First-principles data

formula	space group	system	functional	calculated E_gap [eV]	expt.
GaGe2SbTe5	P3m1	lattice parameters set to ScGe2SbTe5 values	HSE03	0.00	-
Pt2PdNiGe4	Pm	-4.5% strain along [001], no Poisson relaxation	GGA-PBE	0.00	-
TiPdSi2	Pmc2_1	-	GGA-PBEsol	0.00	-
ordered GeHf0.5Ti0.5O3	I4mm	-	HSE03	2.31	-
2H-CuAlO2	P63/mmc	-	AM05	1.99	-
PtSe2	-	two-dimensional crystal, uniaxially strained in-plane by +1%, normal to a shortest lattice vector, remaining dimensions unchanged	LDA (VWN)	1.27	-
NbCu	Pm-3m	-	GGA-PBE	0.00	-
ZnAl2O4 spinel	Fd-3m	(001) biaxial strain, ε_∥ = -2.4%, ε_⊥ = 0	HSE06@PBE	6.11	-
ordered KTa0.5Nb0.5O3	Fm-3m	-	HSE06@PBE	3.68	KTa0.5Nb0.5O3 (alloy): band gap 3.6 eV
ordered W0.75Mo0.25Se2	P-6m2	-	rSCAN	1.01	-
Ge2Si	C2/m	under biaxial strain of +0.5% in the (010) plane	HSE06@PBE	0.86	-
Li5SbO5	C2/m	[001] axis strained uniaxially by -1.5%	HSE06@PBE	4.79	-